Within r2SCAN+rVV10, the Cu(001)/corundum-type In$_{2}$O$_{3}$(0001) interface is found to have an interface spacing of 1.37 Å.